1. SrCa2Zn2 in I4/mmm, (100) surface, 4.9 Å film: TM electronic density of states near the Fermi level (within about 0.2 eV) 0.749 states/eV per atom
2. BaLaTi2O5 in P4/mmm, calcium-on-barium substitution, 1 in every 4 substituted: r²SCAN substitutional energy 0.51 eV
3. MgSc2Pd4Sn in R-3m, neutral palladium vacancy (next to 3 Mg, 6 Pd, 4 Sc and 1 Sn), 32-atom simulation cell, with respect to the elemental phases: r²SCAN formation energy E_f 1.64 eV
4. Y8PTe4Se3 in R-3m, neutral interstitial helium atom, periodic cell with 32 atoms: r²SCAN maximum host-atom displacement 0.116 Å